Computed values

calomel (mercury monochloride) (+2% biaxial strain in the (100) plane) was studied in DFT-LDA, where its calculated Eg (direct) equals 2.543 eV.
AlGa2As3 [Imm2] (+2% biaxial strain in the (001) plane) was studied in DFT-LDA, where its average volume per atom equals 22.7 A^3/atom.
Within GGA-PBE, In3AlCd2O8 [R-3m] (+3.6% biaxial strain in the (0001) plane, other dimensions held) is found to have a calculated electronic band gap of 0.72 eV.
In experiments on LaZn (Pm-3m), a = 3.75 Å (B2 (CsCl type)). CsCl-type LaZn [Pm-3m] was studied in GGA-PBE, where its D_calc equals 6.364 g/cm³, its mean nearest-neighbor separation equals 3.259 Å, its a-axis lattice constant equals 3.763 Å and its avg. NN distance at the La site (8 neighbors) equals 3.259 Å.